DFT results

[r2SCAN+rVV10] Mo(110) (clean surface), reaction [C5H7O2]* + Hf(NMe2)4 → NMe2* + [C5H7O2]Hf(NMe2)3* (Hf(NMe2)4 = tetrakis(dimethylamido)hafnium) at a full inhibitor layer of acetylacetone (enol) (bound by Hacac → C5H7O2* + ½ H2; 3.3 per nm²), 1.54 nm² cell (remark: an unconfirmed saddle): dTS(Hf–O), reacting atoms = 2.11 Å, dTS(Hf–N), reacting atoms = 2.92 Å, dTS(N–Mo), reacting atoms = 2.26 Å, dTS(O–Mo), reacting atoms = 4.23 Å